First-principles data

Compound; Space group; Functional; Result
K2NaAlP2; Ibam; r2SCAN+rVV10; "B/G 1.59; longitudinal sound velocity 5.08 km s⁻¹; shear wave velocity 2.97 km s⁻¹; average sound velocity 3.29 km s⁻¹; Debye temperature (ΘD) 336 K; lower limit of lattice thermal conductivity 0.72 W/mK"
spinel MnSc2Se4; -; r2SCAN; CBM effective mass 0.68 m0
Ca2Au3ZnSn4; P-4m2; r2SCAN; "real relative permittivity (n² − k²) at 633 nm 2.7; imaginary part of the dielectric constant at a wavelength of 633 nm 20"
SbAs2P; P4mm; r2SCAN; "small-sphere absorption in water over the 400–700 nm range 6.8 μm²/μm³; small-sphere absorption in water over the 700–1350 nm range 1.5 μm²/μm³"